Simulation summary

orthorhombic Mg2ZnCd2S5 (#44)
functional: DFT-r2SCAN
average distance between Cd and its 4 nearest neighbours: 2.540 Å

orthorhombic Zn3Cd2In2S8 (#22)
functional: DFT-r2SCAN
average distance between Cd and its 4 nearest neighbours: 2.530 Å

monoclinic MgZn2CdS3Se (#8)
functional: DFT-r2SCAN
average distance between Cd and its 4 nearest neighbours: 2.566 Å
average distance between Zn and its 4 nearest neighbours: 2.370 Å

monoclinic Zn2CdAl3Bi3Te3 (#8)
functional: DFT-r2SCAN
average distance between Cd and its 4 nearest neighbours: 2.860 Å
average distance between Zn and its 4 nearest neighbours: 2.695 Å

monoclinic BeZnCdTe3 (#9)
functional: DFT-PBEsol
average distance between Cd and its 4 nearest neighbours: 2.793 Å
average distance between Zn and its 4 nearest neighbours: 2.631 Å

Cd4SeS2Te (Cm)
functional: DFT-HSE06
average distance between Cd and its 4 nearest neighbours: 2.654 Å